r2SCAN meta-GGA predicts that Ta5Ag3 [C2/m] (+1.6% biaxial strain in the (010) plane, other dimensions held) has a mean distance to the nearest neighbour of 2.726 Å, a shortest distance from Ta to its first shell of neighbours of 2.668 Å and a longest distance from Ta to its first shell of neighbours of 3.480 Å.

r2SCAN+rVV10 predicts that rhombohedral Ge5Te6 [R-3m] (ε_biax = +2% in the (0001) plane) (remark: doubtful: two programs disagree under rev-vdW-DF2) has a longest distance from Te to its first shell of neighbours of 3.167 Å.

evGW0@r2SCAN predicts that ZrPtS4 [P2/m] (+1% uniaxial strain along [001], other dimensions held) has a computed band gap of 1.74 eV.

DFT-LDA gives tetragonal Au2Lu3Pt [P4/mmm] a volume of 19.8 Å³ per atom.

HSE06 hybrid DFT gives LiGeBiSe3 [P3m1] (P3m1 order with 50% unlike pairs) a formation energy of -0.55 eV per atom.

r2SCAN meta-GGA gives rhombohedral CrN5Ta3Zr [R3m] (remark: doubtful: two programs disagree under PBEsol) a magnetic moment of 0.26 μB per atom.

DFT (PBEsol) gives Cu2GaAlSe4 [Aem2] a volume of 21.7 Å³ per atom.

HSE06 hybrid DFT predicts that rhombohedral Cd3S2Se [R3m] has a computed smallest direct gap of 1.726 eV and a hole mass (harmonic mean over directions) of 0.380 m_e.

PBEsol+DMFT gives orthorhombic LaNNi2Si [Cmcm] a largest lasting moment of a d shell in the paramagnet of 0.037 μB, a largest instantaneous moment of a d shell of 0.965 μB and a mass enhancement of the quasiparticles of 1.163.

r2SCAN meta-GGA gives tetragonal Cd3Pb2SeTe4 [I4mm] (at a pressure of 1.5 GPa) a lattice constant a of 4.384 Å, a lattice constant c of 30.28 Å, a density of 7.652 g/cm³, a mean distance to the nearest neighbour of 2.941 Å, a shortest distance from Te to its first shell of neighbours of 2.851 Å and a longest distance from Te to its first shell of neighbours of 3.213 Å.

HSE06+D3(BJ) gives orthorhombic samarium disulfide [Pbcm] a density of states within about 0.4 eV of the Fermi level of 0.368 states/eV per atom, a spin polarisation near the Fermi level of 41.07 % and a largest spin moment on one atom of 5.036 μB.

rev-vdW-DF2 gives trigonal Hf2NbS10Zr2 [P3m1] (at a pressure of 1 GPa) a volume of 21.0 Å³ per atom.